Computed values

With r2SCAN+rVV10, we obtain for triclinic C11H13FN2O5 [P-1, no. 2] an elastic constant C44 of 5.0 GPa, an elastic constant C55 of 17.4 GPa, an elastic constant C66 of 9.0 GPa, an elastic constant C14 of -4.1 GPa, an elastic constant C15 of 5.5 GPa and an elastic constant C16 of -4.8 GPa.